First-principles data

HSE06-D3(BJ)//r2SCAN+rVV10 gives the reaction O-Al(NMe2)2* + NH3 → O-Al(NH2)(NMe2)* + HNMe2 (co-reactant's ligand exchange; following O-H* + Al(NMe2)3 → O-Al(NMe2)2* + HNMe2; the grafted Al is bonded to one O and one OH of the surface) on α-cristobalite SiO2(101) surface with 4.9 single silanol groups/nm² (slab area 1.63 nm² per cell) a calculated band gap of the thin slab before the reaction step (surface states included) of 5.01 eV, an energy of the slab's highest occupied state with respect to vacuum prior to reaction of -6.07 eV, a vacuum-aligned lowest empty level of the slab before the surface reaction of -1.06 eV, a calculated band gap of the thin slab after the reaction step (surface states included, any gas-phase product removed) of 4.83 eV, a slab HOMO energy vs. vacuum after reaction (any gas-phase product removed) of -6.01 eV and a lowest unoccupied orbital energy of the slab on the vacuum scale after the step, once any gaseous product has left of -1.18 eV.
CCSD(T)//ωB97X-D3(BJ) predicts that gas-phase GeH4 activation by PtCl2(CO)2 through oxidative addition to yield PtH(GeH3)Cl2(CO)2 (remark: the same calculation in ωB97M-V missed its lab check on transition metals' reaction enthalpies) has an enthalpy change from reactants to products at 298 K of 14.6 kJ/mol.
LAK on r2SCAN geometries predicts that an O atom (bonded to 2 In and 1 Zn; 2.57 Å from the defect) at interstitial H (charge -1; as a hydroxyl; nearest metals Zn at 2.3 Å, Ga at 2.6 Å, In at 2.7 Å, In at 2.7 Å and In at 2.8 Å) in amorphous In-Ga-Zn oxide (In:Ga:Zn = 1:2:1) (remark: such values missed their lab check; a learned potential made the glass; metals trap two of the electrons, and in HSE06 such forms are almost never as stable as charge +1; includes a lasting rearrangement of the glass) has a C_Q(¹⁷O) of 4.68 MHz.
LAK on r2SCAN geometries gives an In atom (bonded to 4 O; 3.94 Å from the defect) at an O vacancy with one H 3.2 Å away (charge -1; as H on metal; the missing O was bonded to 4 In; the metals nearest to the vacant site are In at 1.8 Å, In at 1.8 Å, In at 2.4 Å, In at 3.8 Å and In at 3.8 Å) in a-InGaO (In:Ga = 3:1) (remark: such values missed their lab check, which had only other elements; a learned potential made the glass; metals trap two of the electrons, and in HSE06 such forms are almost never as stable as charge +1) a QCC C_Q for In-115 of -179 MHz.
r2SCAN + harmonic transition-state theory on rescaled RPBE geometries and vibrations predicts that S hopping between interstitial positions in cobalt (space group Fm-3m, cubic) (FM, p(S2) = 1 bar, dilute-solution approximation, compound formation neglected) (remark: not checked against measurements; this functional tends to overestimate metals' moments) has a base-10 logarithm of the permeability in atoms per meter per second at 100 °C of -28.8, a base-10 logarithm of the permeability in atoms per meter per second at 400 °C of -7.9 and a base-10 logarithm of the permeability in atoms per meter per second at 800 °C of 1.9.
HSE06 ΔSCF on r2SCAN+rVV10 geometries predicts that a C atom (in C2H5Ga; bonded to 2 H, C and Ga) of the adsorbed product of the step O-H* + O-GaEt2* → (O)2GaEt* + C2H6 (earlier: GaEt3 binds at O-H and loses Et as C2H6) on hydroxylated (010) face of beta-Ga2O3 bearing 5.8 terminal and 5.8 bridging OH groups per square nanometer (areal coverage of 0.73 per square nanometer) (remark: its lab check passed, but had no case like this; the product may have lower forms) has a C 1s core-level binding energy (CLBE, from the surface's pre-adsorption vacuum level, aligned to one measured peak) of 288.64 eV.
r2SCAN gives an H atom (of a hydroxyl; nearest O at 1.024 and 1.54 Å; its O has Zn at 1.99 Å (which has 4 O), Zn at 2.04 Å (4 O), Zn at 2.16 Å (5 O)) at interstitial H (charge +1; as a hydroxyl; nearest metals Zn at 2.2 Å, Zn at 2.4 Å, Zn at 2.5 Å, Zn at 2.6 Å and Zn at 3.0 Å) in a-InZnO (In:Zn = 1:5) (remark: such values missed their lab check, which had only other elements; a learned potential made the glass; includes a lasting rearrangement of the glass) a ²H quadrupole coupling C_Q (eQV_zz/h) of 0.145 MHz and an asymmetry parameter η of the electric field gradient tensor of 0.09.
r2SCAN molecular dynamics gives the recoil ejection of Ga from the surface of clean (110) surface of GaAs (θ = 25° from the outward normal, φ random over open azimuths, Ga with 3 Ga-As surface bonds sitting 0.66 Å beneath the highest atom, ER = 6.752 eV, 1.35 nm² cell, T = 0 K, one trajectory) a Ga height change z(128.36 fs) − z(0) of 3.56 Å, a Ga height change z(154.63 fs) − z(0) of 4.04 Å and a Ga height change z(188.46 fs) − z(0) of 4.57 Å.